Computed values

amorphous HfO2 surface with an OH density of 6.7 nm⁻², trichloro(cyclopentadienyl)hafnium adsorbed on a full inhibitor layer of acetic acid (bound by AcOH + OH* → C2H3O2* + H2O; 6.7 per nm²), less one molecule per cell,, 1.19 nm² periodic slab model
functional: HSE06-D3(BJ)//r2SCAN+rVV10
remark: not checked against measurements; includes a rearrangement of the surface; one patch of a glass that a learned potential made
molecular adsorption energy (negative if bound): -1.27 eV